interstitial H near the interface of SiO2 on relaxed Si0.25Ge0.75(001), d = 5.7 Å from interface 2 into a-SiO2, bonding: 1 O (q = +1), 1 Si (q = -1) | r²SCAN (remark: one site in one model; one charge is only metastable; the same calculation in HSE06 missed its lab check) | transition level above valence band of Si0.25Ge0.75 (+1/0) 0.49 eV